Computed values

LDA gives pyrite-type plumbic oxide a min. optical phonon freq. at Γ (imag. as negative) of -43.21 cm-1.
CAM-B3LYP predicts that LiBaSF (space group No. 129) has a calculated minimum direct band gap of 7.691 eV.
HSE06 predicts that Mg4SSeTe2 (space group Cm) has a volume per atom of 28.8 Å³ per atom.
HSE06 gives ScGaAlN3 (space group No. 107) a calculated minimum direct band gap of 1.992 eV.